Computed values

HSE predicts that La3FeIn [P4mm] has a theoretical band gap of 0.00 eV.